N vacancy near the interface of SiO$_{2}$ on Si$_{3}$N$_{4}$, within a-Si$_{3}$N$_{4}$, 4.6 Å beyond interface 1, first shell of 3 Si; HSE06 hybrid DFT (remark: one site in one model; not converged with the cell's size; this method missed its lab check); +1/0 trap level above the valence band edge of amorphous Si$_{3}$N$_{4}$ 2.86 eV; trap depth below the conduction band of amorphous Si$_{3}$N$_{4}$, +1/0 transition 1.59 eV; +1/0 trap level above the valence band edge of amorphous SiO$_{2}$ 5.27 eV; trap depth below the conduction band of amorphous SiO$_{2}$, +1/0 transition 2.20 eV